DFT results

Within r²SCAN + spin-orbit coupling, Ag3SbS4 (I-42m) is found to have a split-off energy Δ$_{so}$ of 0.071 eV, a VB spin splitting of 0.00 meV and a magnitude of the conduction-band spin splitting of 0.00 meV.
Within r²SCAN + spin-orbit coupling, vacancy-ordered double perovskite K$_{2}$TiCl$_{6}$ is found to have a split-off energy Δ$_{so}$ of 0.068 eV, a VB spin splitting of 0.00 meV, a k-linear spin-splitting coefficient of the valence band of 0.00 eV Å, a magnitude of the conduction-band spin splitting of 0.00 meV and a conduction-band spin-splitting constant α of 0.00 eV Å.
Within r²SCAN + spin-orbit coupling, half-Heusler ZrNiPb is found to have a split-off energy Δ$_{so}$ of 0.088 eV, a VB spin splitting of 0.00 meV, a magnitude of the conduction-band spin splitting of 29 meV and a conduction-band spin-splitting constant α of 0.52 eV Å.
Within r²SCAN + spin-orbit coupling, sodium zinc gallium sulfide (NaZn$_{2}$GaS$_{4}$) (I-42m, No. 121) is found to have a split-off energy Δ$_{so}$ of 0.068 eV, a VB spin splitting of 0.00 meV, a k-linear spin-splitting coefficient of the valence band of 0.06 eV Å and a magnitude of the conduction-band spin splitting of 0.00 meV.
Within r²SCAN + spin-orbit coupling, SrPo (Fm-3m, No. 225) is found to have a split-off energy Δ$_{so}$ of 2.62 eV, a VB spin splitting of 0.00 meV, a k-linear spin-splitting coefficient of the valence band of 0.00 eV Å, a magnitude of the conduction-band spin splitting of 0.00 meV and a conduction-band spin-splitting constant α of 0.00 eV Å.
Within r²SCAN + spin-orbit coupling, magnesium tin germanide (Mg$_{4}$SnGe) (R-3m, No. 166) is found to have a split-off energy Δ$_{so}$ of 0.38 eV, a VB spin splitting of 0.00 meV, a k-linear spin-splitting coefficient of the valence band of 0.00 eV Å, a magnitude of the conduction-band spin splitting of 0.00 meV and a conduction-band spin-splitting constant α of 0.00 eV Å.
lanthanum yttrium nitride (La$_{5}$YN$_{6}$) (C2/m, No. 12) was studied in r²SCAN + spin-orbit coupling, where its split-off energy Δ$_{so}$ equals 0.31 eV, its VB spin splitting equals 0.00 meV, its k-linear spin-splitting coefficient of the valence band equals 0.00 eV Å, its magnitude of the conduction-band spin splitting equals 0.00 meV and its conduction-band spin-splitting constant α equals 0.00 eV Å.
Within r²SCAN + spin-orbit coupling, LiAgTe (F-43m) is found to have a split-off energy Δ$_{so}$ of 0.65 eV, a VB spin splitting of 0.00 meV and a magnitude of the conduction-band spin splitting of 0.00 meV.
Cu3TaTe4 (P-43m) was studied in r²SCAN + spin-orbit coupling, where its split-off energy Δ$_{so}$ equals 0.26 eV, its VB spin splitting equals 1 meV, its magnitude of the conduction-band spin splitting equals 50 meV and its conduction-band spin-splitting constant α equals 0.50 eV Å.
calcium osmium hydride (Ca$_{2}$OsH$_{6}$) (Fm-3m, No. 225) was studied in r²SCAN + spin-orbit coupling, where its split-off energy Δ$_{so}$ equals 0.46 eV, its VB spin splitting equals 0.00 meV, its k-linear spin-splitting coefficient of the valence band equals 0.00 eV Å, its magnitude of the conduction-band spin splitting equals 0.00 meV and its conduction-band spin-splitting constant α equals 0.00 eV Å.
calcium cerium zirconium arsenide (Ca$_{2}$CeZrAs$_{4}$) (P2/m, No. 10) was studied in r²SCAN + spin-orbit coupling, where its split-off energy Δ$_{so}$ equals 0.095 eV, its VB spin splitting equals 0.00 meV, its k-linear spin-splitting coefficient of the valence band equals 0.00 eV Å, its magnitude of the conduction-band spin splitting equals 0.00 meV and its conduction-band spin-splitting constant α equals 0.00 eV Å.
LaHPo (P-6m2) was studied in r²SCAN + spin-orbit coupling, where its split-off energy Δ$_{so}$ equals 1.82 eV, its VB spin splitting equals 4 meV, its k-linear spin-splitting coefficient of the valence band equals 0.08 eV Å and its magnitude of the conduction-band spin splitting equals 0.00 meV.
tantalum manganese iron germanide (TaMnFeGe) (F-43m, No. 216) was studied in r²SCAN + spin-orbit coupling, where its split-off energy Δ$_{so}$ equals 0.063 eV, its VB spin splitting equals 0.00 meV and its magnitude of the conduction-band spin splitting equals 0.00 meV.
Within r²SCAN + spin-orbit coupling, AgCd2GaTe4 (I-42m) is found to have a split-off energy Δ$_{so}$ of 0.73 eV, a VB spin splitting of 6 meV, a k-linear spin-splitting coefficient of the valence band of 0.30 eV Å, a magnitude of the conduction-band spin splitting of 0.00 meV and a conduction-band spin-splitting constant α of 0.06 eV Å.
CsRb2VSe4 (I-42m) was studied in r²SCAN + spin-orbit coupling, where its split-off energy Δ$_{so}$ equals 0.18 eV, its VB spin splitting equals 0.00 meV and its magnitude of the conduction-band spin splitting equals 0.00 meV.
Sr4As2O (I4/mmm) was studied in r²SCAN + spin-orbit coupling, where its split-off energy Δ$_{so}$ equals 0.24 eV, its VB spin splitting equals 0.00 meV, its k-linear spin-splitting coefficient of the valence band equals 0.00 eV Å, its magnitude of the conduction-band spin splitting equals 0.00 meV and its conduction-band spin-splitting constant α equals 0.00 eV Å.
Within r²SCAN + spin-orbit coupling, c-Zr$_{3}$N$_{4}$ (I-43d, No. 220) is found to have a split-off energy Δ$_{so}$ of 0.080 eV, a VB spin splitting of 0.00 meV and a magnitude of the conduction-band spin splitting of 0.00 meV.
RbLaSe2 (R-3m) was studied in r²SCAN + spin-orbit coupling, where its split-off energy Δ$_{so}$ equals 0.37 eV, its VB spin splitting equals 0.00 meV, its k-linear spin-splitting coefficient of the valence band equals 0.00 eV Å, its magnitude of the conduction-band spin splitting equals 0.00 meV and its conduction-band spin-splitting constant α equals 0.00 eV Å.
lithium gold titanium telluride (LiAu$_{3}$TiTe$_{4}$) (P-43m, No. 215) was studied in r²SCAN + spin-orbit coupling, where its split-off energy Δ$_{so}$ equals 0.21 eV, its VB spin splitting equals 2 meV, its magnitude of the conduction-band spin splitting equals 1 meV and its conduction-band spin-splitting constant α equals 0.08 eV Å.
Li3SbO3 (I-43m) was studied in r²SCAN + spin-orbit coupling, where its split-off energy Δ$_{so}$ equals 0.036 eV, its VB spin splitting equals 0.00 meV, its conduction-band split-off energy equals 0.15 eV and its magnitude of the conduction-band spin splitting equals 0.00 meV.
Within r²SCAN + spin-orbit coupling, Ba$_{3}$SeS$_{2}$ (Immm, No. 71) is found to have a split-off energy Δ$_{so}$ of 0.26 eV, a VB spin splitting of 0.00 meV, a k-linear spin-splitting coefficient of the valence band of 0.00 eV Å, a magnitude of the conduction-band spin splitting of 0.00 meV and a conduction-band spin-splitting constant α of 0.00 eV Å.
C24H34N4NiS4 (P-1) was studied in r²SCAN + spin-orbit coupling, where its split-off energy Δ$_{so}$ equals 0.17 eV, its VB spin splitting equals 0.00 meV, its k-linear spin-splitting coefficient of the valence band equals 0.00 eV Å, its magnitude of the conduction-band spin splitting equals 0.00 meV and its conduction-band spin-splitting constant α equals 0.00 eV Å.
Within r²SCAN + spin-orbit coupling, CuCl (Pa-3) is found to have a split-off energy Δ$_{so}$ of 0.084 eV, a VB spin splitting of 0.00 meV, a k-linear spin-splitting coefficient of the valence band of 0.00 eV Å, a magnitude of the conduction-band spin splitting of 0.00 meV and a conduction-band spin-splitting constant α of 0.00 eV Å.
potassium rhodium fluoride (K$_{3}$RhF$_{6}$) (C2/m, No. 12) was studied in r²SCAN + spin-orbit coupling, where its split-off energy Δ$_{so}$ equals 0.24 eV, its VB spin splitting equals 0.00 meV, its k-linear spin-splitting coefficient of the valence band equals 0.00 eV Å, its magnitude of the conduction-band spin splitting equals 0.00 meV and its conduction-band spin-splitting constant α equals 0.00 eV Å.
Within r²SCAN + spin-orbit coupling, defect chalcopyrite HgGa$_{2}$Te$_{4}$ is found to have a split-off energy Δ$_{so}$ of 0.84 eV, a VB spin splitting of 0.00 meV, a magnitude of the conduction-band spin splitting of 0.00 meV and a conduction-band spin-splitting constant α of 0.19 eV Å.
Within r²SCAN + spin-orbit coupling, cesium sodium iridium fluoride (Cs$_{2}$NaIrF$_{6}$) (Fm-3m, No. 225) is found to have a split-off energy Δ$_{so}$ of 0.75 eV, a VB spin splitting of 0.00 meV, a k-linear spin-splitting coefficient of the valence band of 0.00 eV Å, a magnitude of the conduction-band spin splitting of 0.00 meV and a conduction-band spin-splitting constant α of 0.00 eV Å.
Within r²SCAN + spin-orbit coupling, sodium strontium lanthanum fluoride (NaSrLaF$_{6}$) (P3, No. 143) is found to have a split-off energy Δ$_{so}$ of 0.12 eV, a VB spin splitting of 0.00 meV and a magnitude of the conduction-band spin splitting of 1 meV.
Within r²SCAN + spin-orbit coupling, sodium mercury telluride (Na$_{2}$HgTe$_{2}$) (Ibam, No. 72) is found to have a split-off energy Δ$_{so}$ of 0.77 eV, a VB spin splitting of 0.00 meV, a k-linear spin-splitting coefficient of the valence band of 0.00 eV Å, a magnitude of the conduction-band spin splitting of 0.00 meV and a conduction-band spin-splitting constant α of 0.00 eV Å.
Within r²SCAN + spin-orbit coupling, elpasolite Cs$_{2}$KAlF$_{6}$ (Fm-3m, No. 225) is found to have a split-off energy Δ$_{so}$ of 0.032 eV, a VB spin splitting of 0.00 meV, a k-linear spin-splitting coefficient of the valence band of 0.00 eV Å, a magnitude of the conduction-band spin splitting of 0.00 meV and a conduction-band spin-splitting constant α of 0.00 eV Å.
Within r²SCAN + spin-orbit coupling, strontium calcium selenide (SrCa$_{2}$Se$_{3}$) (Immm, No. 71) is found to have a split-off energy Δ$_{so}$ of 0.40 eV, a VB spin splitting of 0.00 meV, a k-linear spin-splitting coefficient of the valence band of 0.00 eV Å, a magnitude of the conduction-band spin splitting of 0.00 meV and a conduction-band spin-splitting constant α of 0.00 eV Å.
gamma-CuI (F-43m, No. 216) was studied in r²SCAN + spin-orbit coupling, where its split-off energy Δ$_{so}$ equals 0.42 eV, its VB spin splitting equals 0.00 meV and its magnitude of the conduction-band spin splitting equals 0.00 meV.
Cs$_{3}$SbCl$_{2}$F$_{6}$ (C2/m, No. 12) was studied in r²SCAN + spin-orbit coupling, where its split-off energy Δ$_{so}$ equals 0.11 eV, its VB spin splitting equals 0.00 meV, its k-linear spin-splitting coefficient of the valence band equals 0.00 eV Å, its magnitude of the conduction-band spin splitting equals 0.00 meV and its conduction-band spin-splitting constant α equals 0.00 eV Å.